Calculated properties

orthorhombic MgIr₂O₆ (Cmmm, No. 65) by DFT-PBEsol → ΔH_f -1.27 eV atom⁻¹
Ag2SbInTe4 (C2) by PET-OMat-S (machine-learned potential) (remark: without LO-TO splitting) → ω_max(Γ) 146 cm⁻¹
orthorhombic Ag₂AsOF₅ (Imm2, No. 44), -1% biaxial strain parallel to (001) by DFT-r2SCAN → median energy of optical transitions 10.65 eV, E(ε) − E(0) 1.094 meV atom⁻¹, average in-plane stress (tensile positive) -0.771 GPa
monoclinic MnAu₈Cu₂ (C2/m, No. 12), +1.5% biaxial strain parallel to (100) by HSEsol → electronic density of states near the Fermi level (within about 0.4 eV) 0.245 states/eV per atom, spin polarisation in the vicinity of the Fermi level -1.62 %, maximum atom-resolved spin moment 4.477 Bohr magnetons
AlGa (R-3m), -1% biaxial strain in the (0001) plane by LAK → theoretical energy band gap 0.00 eV
BaPtO3 (P63/mmc) by DFT-HSE06 → ΔH_f -1.54 eV atom⁻¹
tetragonal Y₄RuNi₃ (I4/mmm, No. 139), I4/mmm ordering, 50% unlike pairs by DFT-HSE06 (remark: doubtful: it includes the strain energy of another functional's geometry) → relative energy vs. P4/mmm ordering 13.51 meV atom⁻¹
tetragonal dizirconium silicide (Zr₂Si) (I4/mcm, No. 140), ε_[001] = +1.5%, uniaxial by HSE12s → theoretical energy band gap 0.00 eV; vs lab value: unstrained Zr2Si (tetragonal, I4/mcm): band gap = 0 eV (metallic, no gap)
trigonal InAsSSe₂ (P3m1, No. 156) by rev-vdW-DF2 → ΔH_f -0.34 eV atom⁻¹
cubic LiNbIrIn (F4̄3m, No. 216) by PET-OMAD-S (machine-learned potential) → ΔH_f -0.38 eV atom⁻¹
Ti3MoCoAl5 (P4mm) by PET-OMat-S (machine-learned potential) → G_VRH 62.80 GPa, polycrystalline Young's modulus (Hill) 161.6 GPa, C11 207.8 GPa, C12 71.48 GPa, C13 105.7 GPa, C33 158.0 GPa
cubic Rb₂CoF₆ (Fm3̄m, No. 225), ε_[001] = -1.2%, uniaxial by DFT-HSE06 → maximum atom-resolved spin moment 1.010 Bohr magnetons